Computed values

Within r2SCAN+D4, the (112̄0) face of wurtzite AlN (thickness t = 6.3 Å) is found to have a conduction band minimum below the vacuum level of 2.6 eV. Measurements on AlN (wurtzite, P63mc) find an electron affinity of 1.9 eV (298 K).

Within HSE06, FeVO₄ in Cmcm (remark: not the ground state) is found to have a net spin moment of 0.8 Bohr magnetons per atom.

Within PBE, CoPt₂CuAl₈ in Cmmm is found to have a heat of formation of -0.4 eV/atom.

Within r2SCAN, Pt substituting for Rh in YRh2Si2 in I4/mmm (1 in 10) is found to have an energy of substitution of 0.2 eV.

Within PBEsol, SrMg₃Se₄ in Pm3̄m is found to have a V/N of 23 Å3/atom.

SnGeSb₄Te₈ in Cm was studied in PET-MAD-S 1.6+D3(BJ) (machine-learned potential) (remark: without LO-TO splitting), where its highest phonon wavenumber at q = 0 (without LO–TO splitting) equals 182 cm^-1.

Within PBEsol, Li₃Cd in Fm3̄m is found to have a V/N of 18 Å3/atom.

Within SevenNet-0 (machine-learned potential), the (101̄1) face of Ba₂P in R3̄m (thickness t = 3.9 Å) is found to have an E_surf of 0.4 J m-2.